- zinc-blende CdS (F$\bar{4}$3m), +1% uniaxial strain along [001]: r²SCAN50 calculated lowest direct bandgap 4.571 eV; vs experimental value: unstrained CdS (zincblende, F-43m): band gap 2.4 eV (300 K, direct)
- TlScCdF6 (P312): r²SCANh calculated lowest direct bandgap 5.686 eV